Simulation summary

Ge$_{2}$Si$_{2}$OS$_{7}$ (No. 88) by DFT-HSE06 -> calculated band-gap energy 3.72 eV
NbVO$_{5}$ (No. 75) by DFT-HSE06 -> calculated band-gap energy 3.31 eV
Rb2SnTe4 (P21/c) by DD-RSH-CAM with spin-orbit coupling -> calculated band-gap energy 1.98 eV
BiTeI (Pmmn) by DFT-HSE06 -> calculated band-gap energy 0.80 eV [expt.: BiTeI (P3m1): optical gap 0.45 eV (295 K, indirect edge, includes participating phonon energy, absorption edge)]
RuN$_{3}$F$_{2}$ (No. 2) by DD-r2SCANH with spin-orbit coupling -> calculated band-gap energy 5.49 eV
CuAlSi$_{2}$As$_{4}$ (No. 121) by DFT-HSE06 -> calculated band-gap energy 0.69 eV
AgCuSb2Se4 (C2/c) by DFT-r2SCAN -> calculated band-gap energy 1.01 eV
CuNi$_{3}$O$_{4}$ (No. 140) by r2SCANh -> calculated band-gap energy 1.66 eV
BiSbSeS$_{3}$ (No. 12) by DFT-HSE06 -> calculated band-gap energy 1.46 eV
Cu2TaNbO6 (C2/m) by r2SCAN+U -> calculated band-gap energy 1.97 eV
La6O8(O2) (P-31m) by DFT-HSE06 -> calculated band-gap energy 4.95 eV
Na$_{3}$AgAu$_{2}$Se$_{3}$ (No. 62) by r2SCANh -> calculated band-gap energy 2.36 eV
Tl$_{2}$Sb$_{2}$O(PO$_{4}$)$_{2}$ (No. 8) by DFT-r2SCAN -> calculated band-gap energy 3.50 eV
La$_{2}$BiV$_{3}$O$_{12}$ (No. 15) by DFT-HSE06 -> calculated band-gap energy 4.08 eV
NaLa$_{2}$BiSeS (No. 164) by DFT-HSE06 (remark: without spin-orbit coupling) -> calculated band-gap energy 0.27 eV
Mg6BiSbN2 (Fm-3m) by DFT-HSE06 -> calculated band-gap energy 1.37 eV
Ag2AuGe (Pmm2) by DFT-r2SCAN -> calculated band-gap energy 0.00 eV
Ba$_{3}$Th$_{3}$Cu$_{6}$Sb$_{8}$ (No. 146) by DFT-HSE06 -> calculated band-gap energy 0.70 eV
Bi$_{2}$Pd$_{3}$Au$_{4}$Te$_{6}$ (No. 164) by DFT-r2SCAN -> calculated band-gap energy 0.00 eV
Ba$_{8}$Hf$_{3}$Zr$_{5}$O$_{24}$ (No. 166) by DFT-HSE06 -> calculated band-gap energy 4.81 eV
Rh$_{2}$TeO$_{6}$ (No. 136) by DFT-HSE06 -> calculated band-gap energy 1.48 eV
Zr(TeO$_{3}$)$_{2}$ (No. 205) by PBE0 -> calculated band-gap energy 5.66 eV
DyBi$_{2}$O$_{4}$Cl (No. 123) by DFT-HSE06 (remark: 4f levels left out) -> calculated band-gap energy 2.42 eV
Dy3NiAl3Ge2 (P-62m) by r2SCAN+rVV10 (remark: 4f levels left out) -> calculated band-gap energy 0.00 eV